Task: estimate the GGA-PBE result for an ultrathin sheet of ordered MoS1.5Se0.5 (remark: doubtful).
Answer: E_vac − E_VBM 6.0 eV

Task: estimate the PBEsol+D3(BJ) result for an ultrathin sheet of InS (uniaxial ΔL/L0 = -1.6% along the in-plane direction orthogonal to a shortest lattice vector).
Answer: E_vac − E_VBM 6.3 eV

Task: estimate the GGA-PBE result for an ultrathin sheet of SbVC2 (remark: doubtful).
Answer: E_vac − E_VBM 5.8 eV

Q: What does r2SCAN meta-GGA give for an ultrathin sheet of GaTe?
A: The E_vac − E_VBM is 5.5 eV.

Task: estimate the GGA-PBE result for an ultrathin sheet of GeSb2Te4 (in-plane strain: +2%, biaxial) (remark: doubtful).
Answer: E_vac − E_VBM 4.7 eV

Task: estimate the PBE+D3(BJ) result for an ultrathin sheet of InScS3 (using the BiScS3 cell parameters).
Answer: E_vac − E_VBM 6.9 eV

Q: What does GGA-PBE give for an ultrathin sheet of Bi2SeTe2?
A: The E_vac − E_VBM is 5.5 eV.

Task: estimate the GGA-PBE result for an ultrathin sheet of SnPbSSe (remark: doubtful).
Answer: E_vac − E_VBM 3.8 eV